DFT results

Ba3FeSn2O9 [P-3m1], neutral Ba vacancy (site 1 of 2), 30-atom cell, from the pure elements by r2SCAN meta-GGA → formation energy 9.5 eV
As2 Ga2 In5 P5 [Cm], neutral As vacancy (next to 3 Ga and 1 In), 42-atom cell, from the pure elements by DFT (PBEsol) (remark: doubtful: it relaxed to a cell whose proportions differ from the given one's by over 8%) → formation energy 2.9 eV